{"formula": "GaP, doped with 10^18.1 cm⁻³ Be, grown at 900 °C with anion share 0.8 and 10^−3.5 bar of hydrogen, annealed at 350 °C", "xc": "HSE (33% exact exchange) defect and phase energies in mass action", "solute supersaturation Δμ [eV]": -0.158}
{"formula": "GaAs grown in a hydrogen ambient (10^−1 bar, 750 °C, anion share 0.6) with Zn at a doping level of 10^19.5 cm⁻³ and given a post-growth anneal at 400 °C", "xc": "HSE (33% exact exchange) defect and phase energies with PBEsol corrections in mass action", "solute supersaturation Δμ [eV]": -0.178}
{"formula": "MgTe-based alloy (ZnTe fraction: 48%, dopant: Li, doping level: 10^17.65/cm³, growth temp.: 600 °C, anion share: 1)", "xc": "HSE (33% exact exchange) defect and phase energies in mass action", "solute supersaturation Δμ [eV]": -0.284}
{"formula": "GaAs–GaP alloy (20% GaP) doped with Be to 10^19.3 cm⁻³, grown at 1000 °C, anion share 0.57 and a hydrogen partial pressure of 10^−1 bar, with a post-growth anneal at 550 °C", "xc": "HSE (33% exact exchange) defect energies in mass action", "solute supersaturation Δμ [eV]": -0.432}
{"formula": "crystal of InP grown at anion share 0.7 and a temperature of 950 °C, with magnesium doping of 10^17.8 per cm³", "xc": "HSE (33% exact exchange) defect and phase energies in mass action", "solute supersaturation Δμ [eV]": -0.441}
{"formula": "CuInSe2:Zn (N_Zn = 10^15.7 cm⁻³, T_growth = 450 °C, anion share = 1, Cu share = 1)", "xc": "r2SCAN", "solute supersaturation Δμ [eV]": -0.841}